Simulation summary

According to optB88-vdW, SnCdSSe (#6) (biaxially strained by +3% in the (001) plane) (remark: doubtful: the gap is so narrow that the bands may be crossed or inverted) has a computed direct gap Eg,dir of 0.646 eV. At the GGA-PBEsol level, ordered Ge0.25Si0.75 (#156) (pressure: 0.5 GPa) shows a computed direct gap Eg,dir of 0.625 eV.